Calculated properties

When GeTiY(001) surface (P4/nmm, #129) (Y-terminated, with Ge beneath) is calculated with r2SCAN, the mean of the two principal surface stresses (tension positive) is 1.4 N/m.
When a (010) slab of SbOCl (antimony chloride oxide) (P2₁/c, #14) (Sb-terminated, with O beneath, from the bulk band edges) is calculated with r2SCAN, the ionization energy is 6.51 eV.
We ran r2SCAN with HSE06 band edges on Y on Sr's site in SrAu2O4 (I41/a) (in equilibrium with the phases into which the crystal would decompose) (remark: further charges may be stable) and found that its ΔHf (EF = E_VBM + Eg/2) is 0.91 eV.
We ran HSE06 on N on Te's site in CuGa2AsTe2 (I-4m2) and found that its acceptor level (0/−) above Ev is 0.03 eV and its acceptor level (0/−) below Ec is 0.91 eV.